Calculated properties

Q: What does Stillinger-Weber (force field) give for zinc-blende HgSe [F-43m] (under +3.6% shear between [110] and [001])?
A: The energy relative to the unstrained cell is 2.589 meV/atom and the shear stress is 0.818 GPa.

Q: What does DFT (PBEsol) give for Au4Ag2Cd3 [C2/m] (ε_biax = -2.4% in the (010) plane) (remark: doubtful)?
A: The energy relative to the unstrained cell is 10.08 meV/atom.

Q: What does MS0 give for Hg3S2Se [P6_3mc] (ε_biax = +3% in the (0001) plane)?
A: The energy relative to the unstrained cell is 13.25 meV/atom and the mean in-plane stress, positive in tension is 2.640 GPa.

Task: estimate the PET-OMat-S (machine-learned potential) result for Hf3NbC2Si2 [P3m1] (+4.5% [1-100] uniaxial strain).
Answer: energy relative to the unstrained cell 18.83 meV/atom and uniaxial stress, positive in tension 8.567 GPa

Task: estimate the PET-OMat-S (machine-learned potential) result for MgV2O5 [Cmcm] (+2.25% shear strain between [001] and [100]).
Answer: energy relative to the unstrained cell 1.743 meV/atom and shear stress 1.837 GPa

Task: estimate the r2SCAN-L result for Cd3In [Pm-3m] (ε_biax = +1.6% in the (001) plane) (remark: doubtful).
Answer: energy relative to the unstrained cell 2.785 meV/atom

Task: estimate the DFT (PBEsol) result for CuCr2S4 [I4_1/amd] (+2% (001) biaxial strain, out-of-plane dimension fixed) (remark: doubtful).
Answer: energy relative to the unstrained cell 8.593 meV/atom

Task: estimate the DFT (PBEsol) result for Cu2CdHfSe4 [I-42m] (+0.5% [001] uniaxial strain).
Answer: energy relative to the unstrained cell 0.045 meV/atom and uniaxial stress, positive in tension 0.156 GPa

Task: estimate the SevenNet-l3i5 (machine-learned potential) result for KAgHgS2 [C2/m] (ε_biax = -1.5% in the (010) plane).
Answer: energy relative to the unstrained cell 1.452 meV/atom and mean in-plane stress, positive in tension -0.552 GPa

Q: What does PET-MAD-S 1.6 (machine-learned potential) give for V5Si [Cmmm] (ε_biax = +2% in the (001) plane)?
A: The energy relative to the unstrained cell is 9.099 meV/atom and the mean in-plane stress, positive in tension is 5.096 GPa.

Task: estimate the r2SCAN+D3(BJ) result for Sn5S6Te4 [P3m1] (ε_biax = +0.8% in the (0001) plane) (remark: doubtful).
Answer: energy relative to the unstrained cell 1.094 meV/atom

Q: What does PET-OMat-S (machine-learned potential) give for Li2TlAsS4 [I-42m] (ε_biax = +1% in the (100) plane)?
A: The energy relative to the unstrained cell is 0.535 meV/atom and the mean in-plane stress, positive in tension is 0.354 GPa.

Q: What does DFT (PBEsol) give for YLuN2 [P-3m1] (ε_biax = -1.2% in the (0001) plane)?
A: The energy relative to the unstrained cell is 5.235 meV/atom and the mean in-plane stress, positive in tension is -4.972 GPa.

Task: estimate the optPBE-vdW result for In6TeSe2S3 [P3m1] (-2% uniaxial strain along [11-20]).
Answer: energy relative to the unstrained cell 2.064 meV/atom and uniaxial stress, positive in tension -1.080 GPa

Task: estimate the PET-MAD-S 1.6 (machine-learned potential) result for V2GaC MAX phase (+1% [1-100] uniaxial strain).
Answer: energy relative to the unstrained cell 0.876 meV/atom and uniaxial stress, positive in tension 2.414 GPa

Task: estimate the vdW-DF-cx result for Li4SiGeS6 [Cm] (+3% biaxial strain in the (001) plane, other dimensions held).
Answer: energy relative to the unstrained cell 9.293 meV/atom and mean in-plane stress, positive in tension 2.310 GPa

Task: estimate the SevenNet-0 (machine-learned potential) result for HfFe2Al [Fm-3m] (-1% [110] uniaxial strain).
Answer: energy relative to the unstrained cell 0.777 meV/atom and uniaxial stress, positive in tension -1.776 GPa

Q: What does MACE-MPA-0 (machine-learned potential) give for Li2RhGa [F-43m] (ε_biax = +1.2% in the (001) plane)?
A: The energy relative to the unstrained cell is 1.117 meV/atom and the mean in-plane stress, positive in tension is 1.111 GPa.

Task: estimate the SevenNet-0 (machine-learned potential) result for NbMoRuCo [F-43m] (+1.2% [111] uniaxial strain).
Answer: energy relative to the unstrained cell 1.036 meV/atom and uniaxial stress, positive in tension 1.897 GPa

Q: What does SevenNet-l3i5+D3(BJ) (machine-learned potential) give for Ti3InN [Pm-3m] (-2.4% uniaxial strain along [001], other dimensions held)?
A: The energy relative to the unstrained cell is 7.211 meV/atom and the uniaxial stress, positive in tension is -6.771 GPa.

Task: estimate the GFN1-xTB (tight binding) result for epsilon-Ti2N [P4_2/mnm] (ε_biax = -1.2% in the (100) plane).
Answer: energy relative to the unstrained cell -78.21 meV/atom and mean in-plane stress, positive in tension 5.287 GPa

Task: estimate the MACE-MPA-0 (machine-learned potential) result for Pb3ZrTiRuO9 [Amm2] (+2.4% biaxial strain in the (100) plane).
Answer: energy relative to the unstrained cell 6.773 meV/atom and mean in-plane stress, positive in tension 3.040 GPa

Task: estimate the DFT (PBEsol) result for Mg2Hg4SSe5 [P3m1] (ε_biax = -3% in the (0001) plane).
Answer: energy relative to the unstrained cell 12.79 meV/atom and mean in-plane stress, positive in tension -2.472 GPa

Q: What does rigid-ion Morse (force field) give for Ba3ZrTi2O9 [Pmm2] (ε_biax = +2% in the (010) plane) (remark: doubtful)?
A: The energy relative to the unstrained cell is 9.278 meV/atom and the mean in-plane stress, positive in tension is 5.292 GPa.

Q: What does DFT-LDA give for Pb3SnSe3Te [Amm2] (-3% (001) biaxial strain, out-of-plane dimension fixed)?
A: The energy relative to the unstrained cell is 23.42 meV/atom and the mean in-plane stress, positive in tension is -4.602 GPa.

Q: What does PET-OMat-S (machine-learned potential) give for Mg2CdHgTe4 [I-4] (ε_biax = -3% in the (001) plane)?
A: The energy relative to the unstrained cell is 7.574 meV/atom and the mean in-plane stress, positive in tension is -1.200 GPa.

Q: What does rVV10 give for laitakarite (Bi4Se3) [R-3m] (-1.2% [11-20] uniaxial strain)?
A: The energy relative to the unstrained cell is 0.494 meV/atom and the uniaxial stress, positive in tension is -0.479 GPa.

Task: estimate the rev-vdW-DF2 result for Sb3S3O2 [I4/mmm] (ε_biax = -4.5% in the (001) plane) (remark: doubtful: two programs disagree under rev-vdW-DF2).
Answer: energy relative to the unstrained cell 54.31 meV/atom

Q: What does PET-MAD-S 1.6+D3(BJ) (machine-learned potential) give for LaY3Hf4O14 [R-3m] (-1.5% biaxial strain in the (0001) plane, other dimensions held)?
A: The energy relative to the unstrained cell is 8.448 meV/atom and the mean in-plane stress, positive in tension is -7.085 GPa.

Q: What does MACE-MPA-0 (machine-learned potential) give for La2MnZnAs2S2 [P-4m2] (+1% biaxial strain in the (100) plane)?
A: The energy relative to the unstrained cell is 1.093 meV/atom and the mean in-plane stress, positive in tension is 0.761 GPa.

Task: estimate the r2SCAN meta-GGA result for Pb4CdS3Se2 [R3m] (ε_biax = +1.5% in the (11-20) plane).
Answer: energy relative to the unstrained cell 2.489 meV/atom and mean in-plane stress, positive in tension 0.812 GPa

Task: estimate the rigid-ion Morse (force field) result for α-PbO2-type GeO2 (-3% (010) biaxial strain, out-of-plane dimension fixed).
Answer: energy relative to the unstrained cell 39.29 meV/atom and mean in-plane stress, positive in tension -24.02 GPa